SOGGA predicts that Cu1 Mn1 Rb1 Te2 in Imm2 has a calculated largest gap near E_F of 1.032 eV and a calculated energy separation between the highest filled and lowest empty states of 1.032 eV.